Ge diffusion along the Σ5 (310)[001] symmetric tilt grain boundary in bcc Mo by RPBE (remark: the same calculation in r2SCAN missed its lab check) -> substitutional germanium energy relative to the most stable germanium state there 0.00 eV, ΔE of the Ge interstitial or interstitialcy vs. the most stable Ge configuration there 1.01 eV